Crystal  Symmetry  Functional  E_f [eV/atom]
Zr2FeCu  P4/mmm  r2SCAN  -0.08
K2CrNpTe4  P2/m  r2SCAN+rVV10  -1.05
CaPdGa  P-62m  r2SCAN  -0.72
Mn2CrSe3S  Cm  r2SCAN  -0.87
Ba5Pd2Sn  I4/mcm  r2SCAN  -0.58
AgAu6  R-3  r2SCAN  -0.01
V2Ni6Pt  C2/m  r2SCAN  -0.23
Sc4NiCu2Zn  R-3m  r2SCAN  -0.35